Calculated properties

Q: What does r²SCAN give for Ba3WO6 (R-3) (-0.8% biaxial strain in the (0001) plane) (remark: doubtful)?
A: The hole effective mass (harmonic mean over directions) is 3.669 m_0.

Task: estimate the GGA-PBEsol result for SiGeAs2O (P21).
Answer: hole effective mass (harmonic mean over directions) 0.473 m_0

Q: What does GGA-PBEsol give for Pb2TiSnO6 (Fm-3m)?
A: The hole effective mass (harmonic mean over directions) is 0.524 m_0, the VRH shear modulus G is 76.78 GPa, the E_VRH is 200.5 GPa, the c11 is 294.1 GPa and the c12 is 110.9 GPa.

Task: estimate the GFN1-xTB (tight binding) result for SnSi5C6 (Cm) (-3.6% isotropic strain within the (001) plane).
Answer: hole effective mass (harmonic mean over directions) 1.266 m_0, energy difference ΔE with respect to the unstrained lattice 38.20 meV/atom and average in-plane stress (σxx + σyy)/2 (tensile > 0) -15.18 GPa

Task: estimate the GGA-PBEsol result for 8H-ZnS.
Answer: hole effective mass (harmonic mean over directions) 0.377 m_0
When ZnS (phase not stated) is measured, the hole mass is 0.59 m_e.

Q: What does GGA-PBEsol give for InAlO3 (P63/mmc)?
A: The hole effective mass (harmonic mean over directions) is 1.447 m_0.

Q: What does GGA-PBE give for K2PtBr4 (P4/mmm) (+2.4% biaxial strain in the (001) plane, other dimensions held) (remark: doubtful)?
A: The hole effective mass (harmonic mean over directions) is 4.624 m_0.

Task: estimate the rev-vdW-DF2 result for NiPO3 (C2/m) (remark: doubtful).
Answer: hole effective mass (harmonic mean over directions) 3.734 m_0

Q: What does GGA-PBEsol give for MgZn2O3 (R3) (P = 10 GPa)?
A: The hole effective mass (harmonic mean over directions) is 0.735 m_0.

Task: estimate the r²SCAN result for WZ AlAs (at the lattice parameters of GaAs).
Answer: hole effective mass (harmonic mean over directions) 0.329 m_0, VRH shear modulus G 44.10 GPa, E_VRH 111.3 GPa, c11 143.4 GPa and c12 53.19 GPa
Experiment gives unstrained AlAs (F-43m) a shear modulus of 44 GPa and a Young's modulus of 116 GPa.

Task: estimate the PBE+D4 result for NaLiS2 (P-6m2).
Answer: hole effective mass (harmonic mean over directions) 1.583 m_0

Task: estimate the LDA result for Sc2Ge2S5 (P-3m1).
Answer: hole effective mass (harmonic mean over directions) 0.467 m_0